Computed values

Formula, Space group, System, Method, Remark, Result, experiment
monoclinic NaGd2Te3, No. 12, temperature: 300, "Boltzmann equation in PET-OMat, on a structure that the potential relaxed and DFT didn't", "without scattering by electrons or spins; metallic, and in good metals electrons carry most of the heat; the lattice part leaves out scattering by electrons, so may be too high", "average phonon thermal conductivity at room temperature from Boltzmann transport with an ML potential 3.30 W/m-K; largest principal value of the lattice thermal conductivity tensor at room temperature (machine learning interatomic potential, phonon BTE) 3.96 W/m-K; κ_L along the lowest-κ direction at room temperature (MLIP, BTE) 2.92 W/m-K; lattice thermal conductivity anisotropy ratio κ_max/κ_min at room temperature (BTE, machine-learned potential) 1.36; orientation-averaged phonon thermal conductivity at room temperature excluding phonon-isotope scattering (BTE with MLIP force constants) 3.34 W/m-K; κ_ph(300 K) along a from Boltzmann transport with a machine-learned force field 3.63 W/m-K", -
Al2SiO5, Pnma, temperature: 300, "Boltzmann equation in PET-MAD, on a structure that the potential relaxed and DFT didn't", -, "average phonon thermal conductivity at room temperature from Boltzmann transport with an ML potential 17.14 W/m-K; largest principal value of the lattice thermal conductivity tensor at room temperature (machine learning interatomic potential, phonon BTE) 24.68 W/m-K; κ_L along the lowest-κ direction at room temperature (MLIP, BTE) 13.15 W/m-K; lattice thermal conductivity anisotropy ratio κ_max/κ_min at room temperature (BTE, machine-learned potential) 1.88; orientation-averaged phonon thermal conductivity at room temperature excluding phonon-isotope scattering (BTE with MLIP force constants) 17.18 W/m-K; mode-averaged relative phonon linewidth ⟨Γ/ω⟩ (MLFF + BTE, 300 K) 0.88 %", "thermal conductivity 9.1 W/(m K) (sillimanite, 293 K)"
pyrochlore Lu2Sn2O7, -, "temperature: 300, grain: 20", "Boltzmann equation in PET-MAD, on a structure that the potential relaxed and DFT didn't", -, "average phonon thermal conductivity at room temperature from Boltzmann transport with an ML potential 3.27 W/m-K; largest principal value of the lattice thermal conductivity tensor at room temperature (machine learning interatomic potential, phonon BTE) 3.27 W/m-K; κ_L along the lowest-κ direction at room temperature (MLIP, BTE) 3.27 W/m-K; lattice thermal conductivity anisotropy ratio κ_max/κ_min at room temperature (BTE, machine-learned potential) 1.00; orientation-averaged phonon thermal conductivity at room temperature excluding phonon-isotope scattering (BTE with MLIP force constants) 3.28 W/m-K; mode-averaged relative phonon linewidth ⟨Γ/ω⟩ (MLFF + BTE, 300 K) 3.35 %", -
ZnGa2O4, Fd-3m, temperature: 300, "Boltzmann equation in PET-MAD, on a structure that the potential relaxed and DFT didn't", -, "average phonon thermal conductivity at room temperature from Boltzmann transport with an ML potential 21.15 W/m-K; largest principal value of the lattice thermal conductivity tensor at room temperature (machine learning interatomic potential, phonon BTE) 21.15 W/m-K; κ_L along the lowest-κ direction at room temperature (MLIP, BTE) 21.15 W/m-K; lattice thermal conductivity anisotropy ratio κ_max/κ_min at room temperature (BTE, machine-learned potential) 1.00; orientation-averaged phonon thermal conductivity at room temperature excluding phonon-isotope scattering (BTE with MLIP force constants) 21.51 W/m-K; mode-averaged relative phonon linewidth ⟨Γ/ω⟩ (MLFF + BTE, 300 K) 1.60 %", "thermal conductivity 22.1 W/(m K) (spinel, single crystal, 298 K)"
rhombohedral CaCO3, No. 167, temperature: 300, "Boltzmann equation in PET-MAD, on a structure that the potential relaxed and DFT didn't", -, "average phonon thermal conductivity at room temperature from Boltzmann transport with an ML potential 3.55 W/m-K; largest principal value of the lattice thermal conductivity tensor at room temperature (machine learning interatomic potential, phonon BTE) 3.74 W/m-K; κ_L along the lowest-κ direction at room temperature (MLIP, BTE) 3.46 W/m-K; lattice thermal conductivity anisotropy ratio κ_max/κ_min at room temperature (BTE, machine-learned potential) 1.08; orientation-averaged phonon thermal conductivity at room temperature excluding phonon-isotope scattering (BTE with MLIP force constants) 3.57 W/m-K; mode-averaged relative phonon linewidth ⟨Γ/ω⟩ (MLFF + BTE, 300 K) 4.01 %", "thermal conductivity 3.59 W/(m K) (calcite, average over directions)"
rhombohedral CaVO2, No. 166, temperature: 300, "Boltzmann equation in PET-OMat, on a structure that the potential relaxed and DFT didn't", without scattering by spins, "average phonon thermal conductivity at room temperature from Boltzmann transport with an ML potential 21.41 W/m-K; largest principal value of the lattice thermal conductivity tensor at room temperature (machine learning interatomic potential, phonon BTE) 23.18 W/m-K; κ_L along the lowest-κ direction at room temperature (MLIP, BTE) 17.86 W/m-K; lattice thermal conductivity anisotropy ratio κ_max/κ_min at room temperature (BTE, machine-learned potential) 1.30; orientation-averaged phonon thermal conductivity at room temperature excluding phonon-isotope scattering (BTE with MLIP force constants) 21.88 W/m-K; κ_ph(300 K) along a from Boltzmann transport with a machine-learned force field 23.18 W/m-K", -
orthorhombic CuInSeS, No. 24, temperature: 300, "Boltzmann equation in PET-MAD, on a structure that the potential relaxed and DFT didn't", -, "average phonon thermal conductivity at room temperature from Boltzmann transport with an ML potential 5.21 W/m-K; largest principal value of the lattice thermal conductivity tensor at room temperature (machine learning interatomic potential, phonon BTE) 5.24 W/m-K; κ_L along the lowest-κ direction at room temperature (MLIP, BTE) 5.13 W/m-K; lattice thermal conductivity anisotropy ratio κ_max/κ_min at room temperature (BTE, machine-learned potential) 1.02; orientation-averaged phonon thermal conductivity at room temperature excluding phonon-isotope scattering (BTE with MLIP force constants) 5.23 W/m-K; mode-averaged relative phonon linewidth ⟨Γ/ω⟩ (MLFF + BTE, 300 K) 3.33 %", -
tetragonal ZrSiO4, No. 141, temperature: 300, "Boltzmann equation in PET-MAD, on a structure that the potential relaxed and DFT didn't", -, "average phonon thermal conductivity at room temperature from Boltzmann transport with an ML potential 23.40 W/m-K; largest principal value of the lattice thermal conductivity tensor at room temperature (machine learning interatomic potential, phonon BTE) 29.78 W/m-K; κ_L along the lowest-κ direction at room temperature (MLIP, BTE) 20.22 W/m-K; lattice thermal conductivity anisotropy ratio κ_max/κ_min at room temperature (BTE, machine-learned potential) 1.47; orientation-averaged phonon thermal conductivity at room temperature excluding phonon-isotope scattering (BTE with MLIP force constants) 23.96 W/m-K; mode-averaged relative phonon linewidth ⟨Γ/ω⟩ (MLFF + BTE, 300 K) 0.79 %", "thermal conductivity 5.02 W/(m K) (zircon, ceramic, 298 K)"